Within PET-OMat-S (machine-learned potential), PtFeP6 [C2/m, monoclinic] is found to have an incompressibility of 144 GPa.

Sn3SrBa2O9 [Cmmm, orthorhombic] was studied in rigid-ion Morse (force field), where its incompressibility equals 154 GPa.

Within r²SCAN, NiLaO2 [P4/mmm, tetragonal] (remark: doubtful) is found to have an incompressibility of 159 GPa.

Within PET-OMat-S (machine-learned potential), Al4Co3Ag [P4/mmm, tetragonal] is found to have an incompressibility of 138 GPa.